Calculated properties

Zr2CS MAX phase was studied in linear response in r²SCAN, where its electron-phonon mass enhancement parameter λ equals 0.16.